First-principles data

Ba₃LaAg₄ (space group Pm) by r2SCAN meta-GGA => modulus of rigidity 9.6 GPa, Young modulus 25.7 GPa, Poisson ratio (ν) 0.34, mass density 6.01 g cm⁻³, bulk modulus (K) 26.3 GPa, AU 1.2
Rb3CaPb2Br9 (space group P-3m1) by r²SCAN+rVV10 => E_hull 78 meV per atom, crystal binding energy relative to isolated atoms 3.25 eV/atom, mass density 4.05 g cm⁻³, ΔHf (incl. SOC) -1.596 eV/atom
TiSbS3 (space group Pnma) by r²SCAN+rVV10 => cell volume per atom 21.2 Å^3/atom
C₇H₁₁CuI₂N₂ (space group C2/m) by r²SCAN+rVV10 => mean Bader atomic volume of nitrogen 14.9 Å3, mean Bader atomic volume of hydrogen 5.6 Å3, mean Bader atomic volume of copper 15.8 Å3, mean Bader atomic volume of carbon 9.6 Å3, mean Bader atomic volume of iodine 46.0 Å3
Cs2Li2PbBr6 (space group C2/m) by r²SCAN shifted to the HSE06 gap+SOC => index of refraction at 589 nm along a principal axis tilted 9° from a 1.84, refractive index at 589 nm for light polarized along b 1.85, n (λ = 589 nm, E nearly ⊥ ab) 1.90
RbTlHg₂Cl₈ (space group P1̄) by r²SCAN+rVV10 => mean net atomic charge of Rb from Bader analysis 0.88 e, mean net atomic charge of Tl from Bader analysis 1.38 e, mean net atomic charge of Hg from Bader analysis 0.91 e, mean net atomic charge of Cl from Bader analysis -0.51 e
NaAgSnI4 (space group Imma) by r²SCAN+rVV10 => shortest Ag–I distance 2.79 angstrom, shortest Na–I distance 3.13 angstrom, shortest Sn–I distance 3.16 angstrom
MnRuRhZn (space group F4̄3m) by r2SCAN meta-GGA => lightness in the CIE L*a*b* color space 80, CIELAB a* 2, b* coordinate in CIELAB colour space 1, chroma C* 2
Ti₄VGe₃ (space group I4/mcm) by r2SCAN meta-GGA => zz component of the Ti electric-field-gradient tensor in its principal axis system -0.90 ×10²¹ V/m², (Vxx − Vyy)/Vzz at the Ti site 0.59, magnitude of CQ(Ti) 5.35 MHz, highest-frequency Ti NQR line 1.10 MHz, zz component of the V electric-field-gradient tensor in its principal axis system -3.98 ×10²¹ V/m², (Vxx − Vyy)/Vzz at the V site 0.00
Ta₄FeGa (space group P4/mcc) by r2SCAN meta-GGA => calculated band-gap energy 0.00 eV
RbAcCoO₄ (space group P2₁/m) by r²SCAN+U shifted to the HSE06 gap => n (λ = 589 nm, E nearly ⊥ ab) 1.91, refractive index at 589 nm for light polarized along b 1.92, index of refraction at 589 nm along a principal axis tilted 5° from a 2.06
PbCuMn₂Cl₈ (space group Cmmm) by r²SCAN+U+rVV10 => conduction-band effective mass along a 0.85 m₀, me* along c 34 m₀
C₁₄H₁₄O₂Se (space group P1̄) by r²SCAN+rVV10 => shortest C–H distance 1.08 angstrom, shortest C–O distance 1.20 angstrom, shortest C–C distance 1.36 angstrom, shortest C–Se distance 1.88 angstrom
La₃Co₇Pd₂ (space group R3̄m) by r2SCAN meta-GGA => cell volume per atom 16.6 Å^3/atom
SrAg₂InF₈ (space group P1̄) by r2SCAN meta-GGA => C24 6.8 GPa, C25 1.1 GPa, C26 -6.2 GPa, C34 12.5 GPa, C35 -3.5 GPa, C36 -6.4 GPa
ScPtP (space group P6̄m2) by r2SCAN meta-GGA => scandium 3d occupation number per atom 1.8, Sc 3d-band center vs. EF (occupied states) -2.60 eV, platinum 5d occupation number per atom 8.9, Pt 5d-band center vs. EF (occupied states) -4.27 eV, phosphorus 3p occupation number per atom 3.9, P 3p-band center vs. EF (occupied states) -4.42 eV
C₁₇H₁₄ClFN₂O (space group P1̄) by r²SCAN+rVV10 => E_hull 278 meV per atom, crystal binding energy relative to isolated atoms 5.08 eV/atom, mass density 1.49 g cm⁻³
KTlCuBr4 (space group P21/m) by r²SCAN+rVV10 => density of states effective mass for electrons 4.3 m₀, CB effective density of states at room temperature 2.3e+20 cm^-3, energy offset of the next same-spin conduction band 0.00 eV, effective mass (holes) 3.4 m₀, effective hole mass for density of states calculations 4.3 m₀, effective density of states in the valence band at room temperature 2.3e+20 cm^-3
CsAu₃Se₂ (space group P3̄m1) by r²SCAN+rVV10 => electron effective mass m* 0.35 m₀
Fr₂RbCmF₆ (space group Fm3̄m) by r2SCAN meta-GGA => Cm magnetic moment 6.34 μ_B
Cs2KSb2 (space group C2/c) by r²SCAN+rVV10 => calculated band gap Eg of the nonmetallic spin channel 0.93 eV
In₄Sn₅ (space group C2/m) by r2SCAN meta-GGA => interband contribution to ε2 at 3 eV 6.2, interband contribution to ε2 at 5 eV 2.0
MgPtAuIn (space group P4mm) by r2SCAN meta-GGA => C_abs/V of a small sphere in water (400–700 nm) 20 μm²/μm³, C_abs/V of a small sphere in water (700–1350 nm) 3.0 μm²/μm³
ScPd6Sn (space group P4/mmm) by r2SCAN meta-GGA => plasma frequency 3.84 eV, RMS Fermi velocity 5.68 ×10⁵ m/s, product of electrical resistivity ρ and carrier mean free path λ 21.0 ×10⁻¹⁶ Ω m², ωp,min 3.74 eV, maximum plasma frequency 4.03 eV, ρλ product along the best axis 19.9 ×10⁻¹⁶ Ω m²
Sr₃Au₂Zn₄ (space group C2/m) by r2SCAN meta-GGA => ρλ along the worst axis 18.9 ×10⁻¹⁶ Ω m²
Y₂Ir₃CuSi₄ (space group P4̄m2) by r2SCAN meta-GGA => unscreened intraband plasma energy 4.37 eV, unscreened plasma energy (minimum over polarisation directions) 2.63 eV, position of the lowest plasmon resonance 18.92 eV, plasmonic quality factor −ε1/ε2 at 633 nm 0.74, percentage of solar radiation absorbed by an opaque slab 38 %, VLT (10 nm film) 38 %
Sc6BiAs2Se3 (space group C2/m) by r2SCAN meta-GGA => interband contribution to ε2 at 0.5 eV 42, interband contribution to ε2 at 0.75 eV 15, interband contribution to ε2 at 1 eV 6.8, interband contribution to ε2 at 1.25 eV 6.1, interband contribution to ε2 at 1.5 eV 6.3, interband contribution to ε2 at 2 eV 7.1
Rh₂IrTe₆ (space group C2/m) by r2SCAN meta-GGA => shortest Rh–Te distance 2.61 angstrom, shortest Ir–Te distance 2.67 angstrom
CrAsO4 (space group I41md) by r²SCAN+U => C11 477 GPa, C12 -1.0 GPa, C13 137 GPa, C33 558 GPa, C44 142 GPa, C66 36.6 GPa
Ga₂Se₅ (space group I4/m) by r²SCAN+rVV10 shifted to the HSE06 gap => n⊥c (λ = 589 nm) 4.13, real part of the refractive index for E ∥ c at 589 nm 2.91
LaTm₃S₆ (space group P2₁/m) by r2SCAN meta-GGA => zz component of the La electric-field-gradient tensor in its principal axis system -3.81 ×10²¹ V/m², (Vxx − Vyy)/Vzz at the La site 0.32, magnitude of CQ(La) 19.0 MHz, highest-frequency La NQR line 4.03 MHz
CsRb2HgH5 (space group I4/mcm) by r2SCAN meta-GGA => density of states effective mass for electrons 1.5 m₀, CB effective density of states at room temperature 4.6e+19 cm^-3, E_CB2 − E_CB1 0.00 eV, effective mass (holes) 1.1 m₀, effective hole mass for density of states calculations 1.1 m₀, effective density of states in the valence band at room temperature 3.1e+19 cm^-3